Calculated properties

hybrid DFT (HSE06) run on Mn₂Li₂GeO₅ (P2₁) finished: calculated energy band gap = 2.83 eV